First-principles data

formula, system, functional, remark, ¹⁷O quadrupolar coupling constant C_Q [MHz]
non-crystalline InGaZnO4, "O atom (bonded to 1 In, 1 Ga and 2 Zn; 3.23 Å from the defect) at interstitial H (charge -1; as H on metal; nearest metals Ga at 1.6 Å, Zn at 1.8 Å, Zn at 2.9 Å, Ga at 3.1 Å and Zn at 3.5 Å)", LAK on r2SCAN geometries, such values missed their lab check; a learned potential made the glass; usually not the lowest form at this charge; includes a lasting rearrangement of the glass, -2.78